Computed values

- Ba2ScO3I (001) (P4/nmm, #129): r2SCAN+rVV10 semilocal ionisation energy 6.78 eV, semilocal electron affinity 3.22 eV
- TlInO2Br2 (P2/c), (010) surface: r2SCAN+rVV10 semilocal ionisation energy 7.44 eV, semilocal electron affinity 5.82 eV